DFT results

When a nanosheet of ordered Hf0.8Zr0.2Se2 (C2/m) (1 monolayer) is calculated with r2SCAN+D3(BJ) (remark: doubtful), the reciprocal of the direction-averaged inverse hole effective mass is 0.196 m0.

When In2Ga3AlAs3P3 (P1) is calculated with DFT-PBE, the reciprocal of the direction-averaged inverse hole effective mass is 0.130 m0 and the mixing enthalpy with respect to C2 In2Ga3AlAs6 and C2 In2Ga3AlP6 is 4.975 meV/atom.

We ran PBE+D3(BJ) on a nanosheet of BiSb5Se3Te6 (Cm) (number of layers: 2) and found that its reciprocal of the direction-averaged inverse hole effective mass is 0.273 m0.

We ran DFT-PBEsol on ordered Sc0.6Al0.4N (C2/m) and found that its reciprocal of the direction-averaged inverse hole effective mass is 0.419 m0.

When zinc silicon nitride (P3m1) is calculated with DFT-PBE, the reciprocal of the direction-averaged inverse hole effective mass is 0.644 m0.

When Hf3ZrSSe7 (Cm) is calculated with DFT-PBE (remark: doubtful: the gap is so narrow that the bands may be inverted), the reciprocal of the direction-averaged inverse hole effective mass is 0.286 m0.

When ScHgGaO4 (R3m) is calculated with DFT-PBEsol (remark: doubtful), the reciprocal of the direction-averaged inverse hole effective mass is 1.434 m0.

When Na3ICl2 (C2/c) is calculated with DFT-PBEsol (remark: doubtful), the reciprocal of the direction-averaged inverse hole effective mass is 1.553 m0.

When ordered MgCl1.5Br0.5 (P-6m2) is calculated with revTPSS (remark: doubtful), the reciprocal of the direction-averaged inverse hole effective mass is 3.158 m0.

When Mg2Zn4S3Te3 (Cm) is calculated with DFT-r2SCAN, the reciprocal of the direction-averaged inverse hole effective mass is 0.372 m0, the highest phonon frequency at q = 0 for the cell used in the calculation is 357.9 1/cm and the mixing enthalpy with respect to P3m1 Mg2STe and P3m1 Zn2STe is 7.728 meV/atom.

When a nanosheet of ordered In0.5Ga0.5Se (P-3m1) (number of layers: 2) is calculated with PBE+D3(BJ), the reciprocal of the direction-averaged inverse hole effective mass is 2.332 m0.

We ran DFT (LDA) on a nanosheet of yttrium trichloride (C2/m) (number of layers: 2) (remark: doubtful) and found that its reciprocal of the direction-averaged inverse hole effective mass is 2.735 m0.

When Bi2S2Se (P2/m) is calculated with PBE+D3(BJ) (remark: doubtful: the gap is so narrow that the bands may be inverted), the reciprocal of the direction-averaged inverse hole effective mass is 0.191 m0.

We ran r2SCAN+D4 on InGa5Te6 (Cm) and found that its reciprocal of the direction-averaged inverse hole effective mass is 0.307 m0.

We ran PBE+D3(BJ) on ordered W0.5Mo0.5S2 (Cm) and found that its reciprocal of the direction-averaged inverse hole effective mass is 0.670 m0.

When SnGeSi4 (Imm2) is calculated with GLLB-SC, the reciprocal of the direction-averaged inverse hole effective mass is 0.176 m0.

We ran WC on ordered Li2Se0.25S0.75 (Pm-3m) and found that its reciprocal of the direction-averaged inverse hole effective mass is 0.674 m0, its Voigt–Reuss–Hill shear modulus is 29.53 GPa, its VRH-averaged elastic modulus E is 69.99 GPa, its highest phonon frequency at q = 0 for the cell used in the calculation is 527.0 1/cm, its mixing enthalpy with respect to Fm-3m Li2S and Fm-3m Li2Se is 4.701 meV/atom and its Poisson's ratio ν_H in the Hill approximation is 0.185.

When W3S4Se2 (Cm) is calculated with optB88-vdW, the reciprocal of the direction-averaged inverse hole effective mass is 0.732 m0.

We ran DFT-PBE on In2SiGeO7 (Cm) (remark: doubtful) and found that its reciprocal of the direction-averaged inverse hole effective mass is 1.694 m0.

When ZrSnGeSiO8 (P-1) is calculated with DFT-PBEsol, the reciprocal of the direction-averaged inverse hole effective mass is 1.661 m0, the Voigt–Reuss–Hill shear modulus is 114.1 GPa, the VRH-averaged elastic modulus E is 291.5 GPa and the highest phonon frequency at q = 0 for the cell used in the calculation is 793.6 1/cm.

We ran PBE+D3(BJ) on a sheet of HfSSe (P3m1) (3 layers) and found that its reciprocal of the direction-averaged inverse hole effective mass is 0.211 m0.

We ran DFT-PBE on Al3P2As (Cm) and found that its reciprocal of the direction-averaged inverse hole effective mass is 0.303 m0.

We ran DFT-PBEsol on diindium pentatelluride (I4/m) and found that its reciprocal of the direction-averaged inverse hole effective mass is 0.295 m0, its Voigt–Reuss–Hill shear modulus is 15.21 GPa, its VRH-averaged elastic modulus E is 36.28 GPa, its stiffness matrix element C11 is 42.22 GPa, its stiffness matrix element C12 is 3.57 GPa and its stiffness matrix element C13 is 8.47 GPa.

We ran DFT-PBE on monoclinic AlGaO3 and found that its reciprocal of the direction-averaged inverse hole effective mass is 4.500 m0.